DFT results

Compound & Symmetry & System & Functional & Remark & Result \\
\hline
Al1 As3 Ga1 In1 & P3m1 & point defect Si_Al, 25% Si substitution & PBEsol & doubtful & net spin magnetisation per cell 0.326 Bohr magnetons; highest spin moment of any atom 0.036 Bohr magnetons \\
Hf1 Se2 Te2 Zr1 & P2/m & two-dimensional crystal, 2-layer slab & PBE+D3(BJ) & - & cleaving energy 0.49 J m-2 \\
Ba2 Cu1 O3 & Immm & - & MACE-MPA-0 (machine-learned potential) & - & cell volume per atom 17.5 Å³/atom \\
ordered W0.5Mo0.5O3 & Pm & two-dimensional crystal, 2-layer slab & HSE06@PBE & - & calculated minimum vertical band gap 3.197 eV \\
Al3 O6 Ti1 & R3 & point defect V_Al^{0} (site 3 of 3), simulation box of 40 atoms & r²SCAN+D3(BJ) & doubtful & density of states within about 0.4 eV of the Fermi energy 0.132 states/eV per atom; spin polarization near the Fermi level 90.14 % \\
Mo1 N1 W1(100) surface & I-4m2 & 4.2 Å thick layer & PBEsol & - & E_surf 2.23 J m-2 \\
BeAgGaS3 & P-1 & neutral Ga vacancy, 36-atom cell, from the pure elements & AM05 & doubtful: it includes the strain energy of another functional's geometry & formation energy E_f 3.13 eV \\
C49 HfSi2 & Cmcm & (100) surface, 5.5 Å film & r²SCAN & doubtful: it includes the strain energy of another functional's geometry & E_surf 2.13 J m-2 \\